Simulation summary

Task: estimate the r2SCAN0 result for monoclinic CsH₂PO₄ [P2₁/m].
Answer: bulk modulus K 24 GPa

Task: estimate the HSEsol result for Eu [Im-3m].
Answer: bulk modulus K 13 GPa
In the lab, Eu (bcc, Im-3m) shows a bulk modulus of 8.3 GPa (300 K).